First-principles data

alpha-quartz SiO$_{2}$ [P3$_{2}$21, trigonal], Ge$_{\mathrm{Si}}$–C$_{\mathrm{Si}}$ pair, charge -1, spin 1/2, about C1 symmetry, nucleus: O with 1 Si at 1.58 Å and 1 Ge at 1.80 Å, 1.8 Å from the atom with the most spin
functional: r2SCAN on HSE06 geometries
remark: this charge is never the stable one; in a test radical the isotropic part was over 25% off the all-electron value
isotropic ¹⁷O hyperfine coupling a: -65.7 MHz
axial ¹⁷O hyperfine coupling b (A∥ = a + 2b): -4.03 MHz